{"compound": "N2O5Zr4", "space_group": "I4cm", "system": "(110)-plane biaxial strain: +2%", "method": "GGA-PBEsol", "lowest optical phonon at the zone centre (negative if imaginary) [cm⁻¹]": 108.5, "mean electronic relative permittivity": 6.598, "long-wavelength refractive index (mean over directions)": 2.569}
{"compound": "Ge2NiPd", "space_group": "P2_1/m", "method": "PET-OMat-S (machine-learned potential)", "lowest optical phonon at the zone centre (negative if imaginary) [cm⁻¹]": 90.59}
{"compound": "Fe2NpSi2", "space_group": "I4/mmm", "system": "(001)-plane biaxial strain: +3%", "method": "MACE-MPA-0 (machine-learned potential)", "lowest optical phonon at the zone centre (negative if imaginary) [cm⁻¹]": 70.57}
{"compound": "NiTlS", "space_group": "C2/m", "method": "PET-OMat-S (machine-learned potential)", "lowest optical phonon at the zone centre (negative if imaginary) [cm⁻¹]": 37.60}
{"compound": "CdCu2S3SeSi", "space_group": "Cm", "method": "MACE-MPA-0 (machine-learned potential)", "lowest optical phonon at the zone centre (negative if imaginary) [cm⁻¹]": 53.10}
{"compound": "CrSi4TaTi4", "space_group": "P3m1", "method": "PET-OMat-S (machine-learned potential)", "lowest optical phonon at the zone centre (negative if imaginary) [cm⁻¹]": -79.00}
{"compound": "Rb2LaInO4", "space_group": "P2/m", "method": "vdW-DF-cx", "lowest optical phonon at the zone centre (negative if imaginary) [cm⁻¹]": 70.03}
{"compound": "Au4Ca3Nb", "space_group": "P4/mmm", "method": "PET-MAD-S 1.6 (machine-learned potential)", "lowest optical phonon at the zone centre (negative if imaginary) [cm⁻¹]": 34.39}